Calculated properties

Ga1 In1 P1 Sb1 (space group Pmm2) (+2% biaxial strain in the (001) plane, other dimensions held) was studied in PBEsol, where its wavenumber of the lowest-lying optical phonon at the Brillouin zone centre (negative if imaginary) equals 57.27 cm⁻¹.
O6 Pb1 Sn1 Sr1 Zr1 (space group Pm) was studied in SevenNet-l3i5 (machine-learned potential), where its wavenumber of the lowest-lying optical phonon at the Brillouin zone centre (negative if imaginary) equals 44.91 cm⁻¹.
Ag1 La1 O2 (space group P6_3/mmc) (at 20 GPa) was studied in BLYP, where its wavenumber of the lowest-lying optical phonon at the Brillouin zone centre (negative if imaginary) equals -30.61 cm⁻¹, its ε∞ (isotropic average) equals 4.910, its zero-frequency electronic refractive index (directional average) equals 2.216 and its ne − no equals -0.066.
LaCuAsCl (space group R3m) was studied in PET-MAD-S 1.6 (machine-learned potential), where its wavenumber of the lowest-lying optical phonon at the Brillouin zone centre (negative if imaginary) equals 29.58 cm⁻¹.